First-principles data

| Formula | Space group | Case | Method | Density of states within about 0.2 eV of the Fermi level [states/eV per atom] |
|---|---|---|---|---|
| epsilon-Ag<sub>3</sub>Sn(1 0 0) surface | Pmmn | t<sub>film</sub> = 9.6 Å | PBEsol | 0.241 |